[r2SCAN] Ta₄WGeB₂ [I4/mcm, No. 140]: average interband ε₂ between 800 and 2500 nm = 39
[r2SCAN] Pd₆SiAs₂ [P6̄2m, No. 189]: average interband ε₂ between 800 and 2500 nm = 32